Computed values

LAK on r2SCAN geometries gives Ce-doped MgZnO$_{2}$ (Pmc2₁), 6.25% Ce_Mg, 1.3×10²¹ cm⁻³ (long-range-ordered alloy, regularly spaced neutral dopants, constrained to the pristine r2SCAN cell, no SO coupling) (remark: not checked against measurements) a mean energy of the third-lowest majority-spin Ce f level in the conduction band (above the valence band edge) of 5.68 eV, a bottom of the third-lowest majority-spin Ce f level in the conduction band (above the valence band edge) of 5.60 eV, a top of the third-lowest majority-spin Ce f level in the conduction band (above the valence band edge) of 5.89 eV, a filling of the third-lowest majority-spin Ce f level in the conduction band of 0.0 % and a share on Ce of the third-lowest majority-spin Ce f level in the conduction band of 81 %.